DFT results

| Crystal | Space group | Case | Theory | Remark | Result | measured |
|---|---|---|---|---|---|---|
| Sn2SSe | Pmn21 | -1.5% biaxial strain in the (010) plane | LDA | doubtful: the gap is so narrow that the bands may be inverted | electron effective mass 0.22 mₑ | - |
| NiGa2O4 | I4/mmm | - | GGA-PBEsol | doubtful | heat of formation -0.92 eV per atom | - |
| SiC (silicon carbide) | I$\bar{4}$m2 | -1% biaxial strain in the (001) plane | r²SCAN | - | calculated VBM–CBM gap 0.00 eV | unstrained SiC (6H, P63mc): band gap 2.86 eV (298 K, indirect) |
| AlGa$_{2}$In$_{2}$Sb$_{5}$ | Imm2 | -1.5% biaxial strain in the (001) plane | GGA-PBE | - | a-axis lattice constant 4.455 angstrom; b 22.22 angstrom; lattice parameter c 6.465 angstrom; calculated density 5.213 g/cm3; mean distance to the closest neighbouring atom 2.715 angstrom; minimum distance from Al to its nearest neighbors 2.687 angstrom | - |
| SnSSe | P63mc | -1.5% biaxial strain in the (0001) plane | PBE0@PBE | - | calculated lowest direct band-gap energy E$_{dir}$ 2.297 eV | - |
| tetragonal lead titanate | P4mm | - | GGA-PBE | - | static dielectric constant κ 32.9 | static permittivity 190 (perovskite, practical ceramic, possibly modified) |
| CdPbS$_{2}$ | P$\bar{6}$m2 | - | PBEsol0 | - | calculated VBM–CBM gap 0.00 eV | - |
| CdPb$_{4}$S$_{5}$ | P$\bar{6}$m2 | - | PET-OMat-S (machine-learned potential) | without LO-TO splitting | highest phonon wavenumber at q = 0 (without LO–TO splitting) 263 cm-1 | - |
| CdSSeZn | P3m1 | -2.4% uniaxial strain along [0001] | Stillinger-Weber (force field) | - | mean atomic volume 23.3 A^3/atom | - |
| ordered Mg$_{0.5}$Zn$_{0.5}$Te | Pm | - | LDA | - | mean atomic volume 30.1 A^3/atom | - |
| ordered SnS$_{0.5}$Te$_{0.5}$ | Cm | -2% uniaxial strain along [100] | PW91 | - | E$_{strain}$ 1.436 meV atom⁻¹; axial stress under uniaxial loading (tensile positive) -0.739 GPa | - |
| C$_{3}$N$_{3}$Ru$_{2}$Ta$_{4}$ | P$\bar{6}$2m | +1.5% biaxial strain in the (10-10) plane | GGA-PBE | - | E$_{strain}$ 9.926 meV atom⁻¹; average in-plane normal stress (+ tensile, − compressive) 9.352 GPa | - |
| In$_{3}$O$_{6}$Sc | R3 | -1.5% biaxial strain in the (0001) plane | GGA-PBE | - | mean atomic volume 12.9 A^3/atom | - |
| Cd$_{2}$HgSeTe$_{2}$ | I$\bar{4}$m2 | - | Stillinger-Weber (force field) | - | mean atomic volume 31.7 A^3/atom | - |
| Mn2SeTe | Cm | - | PET-OMat-S (machine-learned potential) | doubtful | bulk elastic modulus 36 GPa | - |
| HfN$_{4}$Ti$_{2}$Zr | Pmmm | +1.6% biaxial strain in the (010) plane | SCAN | - | density of electronic states g(E) within roughly 0.2 eV on either side of the Fermi level 0.416 states/eV per atom | - |
| rhombohedral Al4C3 | R-3m | - | GGA-PBEsol | - | lowest optical-branch frequency at the BZ center (negative for an imaginary mode) 167.8 cm-1; mean electronic dielectric constant ε$_{∞}$ 8.103; directionally averaged long-wavelength refractive index 2.846 | refractive index 2.7 (at 589 nm, single value) |
| NaLaS$_{2}$ (sodium lanthanum sulfide) | R$\bar{3}$m | at 4.5 GPa | PBE+D3 | - | C33 71.70 GPa; C44 35.67 GPa | - |
| O$_{6}$ScV$_{2}$Y | P$\bar{3}$m1 | spins alternating (0001) planes | GGA-PBE | - | density of electronic states g(E) within roughly 0.2 eV on either side of the Fermi level 0.301 states/eV per atom; largest local magnetic moment (spin contribution) 1.478 μ_B; total energy referenced to the ferromagnetically initialised calculation -1.78 meV per V atom | - |
| Nb2Si3C5 | R3m | at 4 GPa | GGA-PBEsol | - | a-axis lattice constant 3.144 angstrom; lattice parameter c 40.36 angstrom; calculated density 4.759 g/cm3; mean distance to the closest neighbouring atom 1.935 angstrom; minimum distance from Si to its nearest neighbors 1.884 angstrom; longest Si bond length in the first coordination shell 1.913 angstrom | - |
| CoFe$_{2}$Ni$_{4}$Pd | C2/m | -1.5% uniaxial strain along [010] | GGA-PBE | - | mean atomic volume 11.7 A^3/atom | - |
| Mn$_{2}$O$_{3}$Rb | R$\bar{3}$m | - | PBE+U | - | total magnetic moment per atom 1.33 Bohr magnetons per atom | - |
| NiRe$_{5}$ | Cmmm | at 7.5 GPa | GGA-PBE | - | mean atomic volume 14.0 A^3/atom | - |
| ordered Sn$_{0.5}$Ge$_{0.5}$O$_{2}$ | Cmmm | at 2.5 GPa | HSE06@PBE | - | calculated lowest direct band-gap energy E$_{dir}$ 2.946 eV | - |